Simulation summary

CO adsorbed on Si-terminated MnP-type RhSi(011) (axes b < a < c) by detailed balance with unit sticking on rev-vdW-DF2 (remark: this method missed its lab check on binding energies) → log10 of the thermal desorption rate constant k_des in s⁻¹ at 200 °C 3.1, log10 of the thermal desorption rate constant k_des in s⁻¹ at 300 °C 5.3, log10 of the thermal desorption rate constant k_des in s⁻¹ at 400 °C 6.9
fluorine-on-oxygen substitutional defect in amorphous indium-gallium-zinc oxide (In:Ga:Zn molar ratio of 5:1:3), in place of an O atom that was bonded to Zn at 1.90 and 2.10 Å and In at 2.11 and 2.15 Å, Fermi level at the bottom of the conduction band, with 1/2 F2 and 1/2 O2 as references by HSE06 (relaxed in HSE06) (remark: a learned potential made the glass; not checked against measurements; one site in one model) → energy required to form the defect in charge state +1 -1.20 eV, energy required to form the defect in charge state -1 1.53 eV
gas-phase reaction BiH2(OEt) → BiH + EtOH by transition-state theory on CCSD(T)//PBE0-D3(BJ) (remark: not checked against measurements; the products need a change of spin) → lg(k∞/s⁻¹) at T = 200 °C -2.9, lg(k∞/s⁻¹) at T = 300 °C 0.0, lg(k∞/s⁻¹) at T = 400 °C 2.0
reactant complex of the gas-phase oxidative addition Ru(Me-amd)2(CO) + HCl → RuH(Me-amd)2Cl(CO), singlet; Me-amd: N,N'-dimethylacetamidinate by r2SCAN-D4//ωB97X-D3(BJ) (remark: not checked against measurements) → 298 K enthalpy referenced to the isolated reactants -24.0 kJ mol⁻¹
monoclinic-phase HfO2(010) capacitor with Mo(110) electrodes and 5.6 excess O atoms per nm², O atom (bonded to 2 Hf at 2.01 to 2.16 Å and 1 Mo at 2.14 Å; 2.1 Å into the monoclinic HfO2(010) from the electrode's outer plane) in a stack by r2SCAN (remark: one small model of the interface) → ground-state net Bader charge on the oxygen atom -1.28 e, electron gain on the core-hole atom in bands within about 1 eV of the Fermi level -0.03
gas-phase protolysis MoCp(CO)2(NO) + HCl → MoCl(CO)2(NO) + CpH by CCSD(T)//ωB97X-D3(BJ) (remark: the same calculation in ωB97M-V missed its lab check on transition metals' reaction enthalpies) → ΔH_rxn at 298 K 115.1 kJ mol⁻¹
N vacancy at the 180° domain wall on (11-20) in wurtzite AlN, IDB in the armchair configuration, defect charge q = +1, DW area of 107 Å² per defect by LDA on r2SCAN+rVV10 geometries (remark: not checked against measurements; uncorrected for its images' field, which can attract the wall) → binding energy of the defect to the domain wall, positive for attraction 0.212 eV, energy difference between the two domains (absolute value) 0.000 eV
4H-SiC, v(C)–v(Si) pair, 4H polytype, charge -3, spin 1/2, on the hexagonal site of C and the quasi-cubic site of Si, about Cs symmetry, nucleus: Si with 4 C at 1.87 to 1.89 Å, 3.03 Å from the atom with the most spin by HSE06 (remark: the isotropic part lacks core polarization) → Fermi-contact hyperfine coupling a for silicon-29 -24.0 MHz, ²⁹Si anisotropic HFCC A_aniso (A∥ = A_iso + 2A_aniso) -1.92 MHz
the gas-phase reaction Zr(NMe2)3(NiPr2) → Zr(NHiPr)(NMe2)3 + propene by ωB97M-V//PBE0-D3(BJ) (remark: not checked against measurements) → enthalpy of reaction at 298 K 73.8 kJ mol⁻¹, G(products) − G(reactants) at 298 K and 1 bar 15 kJ mol⁻¹, G(products) − G(reactants) at 500 K and 1 bar -26 kJ mol⁻¹, G(products) − G(reactants) at 700 K and 1 bar -66 kJ mol⁻¹
individual In atom on a free-standing 1H-MoSe2 monolayer in which O occupies one Se site of the upper Se plane by rev-vdW-DF2 on r2SCAN+rVV10 geometries (remark: not checked against measurements) → through-layer migration barrier for an atom landing on the upper face, relative to its landing site 5.34 eV, activation energy for passing through the sheet from below, starting from the landing site 4.86 eV
gaseous ZrCpMe3, name: (cyclopentadienyl)trimethylzirconium by r2SCAN-D4//ωB97X-D3(BJ) (remark: not checked against measurements) → first vertical ionization energy 8.29 eV, adiabatic ionisation energy 7.92 eV, adiabatic electron affinity (AEA) 0.11 eV, E(neutral) − E(anion) at the anion's equilibrium geometry 0.65 eV
the aqueous cleavage of the Si-N bond of Si(NHSiH3)(NH2)2-NH2 (a cluster model of silicon nitride) by HF2⁻, 3 further explicit waters, etchant at 1 mol/L, associative path by ωB97M-V/C-PCM//B3LYP-D4 (remark: this method missed its lab check; the change with temperature is unreliable; ωB97M-V's Si-N barriers are far below those from measured etch rates) → lg(k/s⁻¹) per bond from Eyring theory at 80 °C and c(etchant) = 1 mol/L 4.2